{"compound": "rhombohedral Ca3Al2(SeO3)6", "space_group": "R-3c", "method": "DFT-r2SCAN", "remark": "without LO-TO splitting", "top zone-centre optical mode [cm⁻¹]": 876}